monoclinic MgPbCdO$_{2}$ICl (space group Cm, no. 8); r²SCAN; mean distance from the Mg site to its 3 nearest neighbours 2.038 Å